formula & method & W$_{sep}$ [J/m^2] & shortest interatomic distance across the interface [Å] & potential step due to the interface dipole [eV] \\
\hline
C2/c LiTa3O8(110) on Ama2 Sr2SnS4(010) & r²SCAN+rVV10 & 0.92 & 2.36 & 2.31 \\
CaAl$_4$O$_7$(100) [C2/c] grown on AgAlSe$_2$(110) [I$\bar{4}$2d] & r²SCAN+rVV10 & 1.05 & 1.75 & -1.32 \\
Bi$_2$In$_4$S$_9$(100) [P2$_1$/m] grown on NaLuS$_2$(10$\bar{1}$4) [R$\bar{3}$m] & r²SCAN+rVV10 & 0.42 & 2.62 & 0.66 \\
F-43m BeTe(110) on Pca21 Bi2MoO6(100) & r²SCAN+rVV10 & 1.14 & 1.56 & 0.55 \\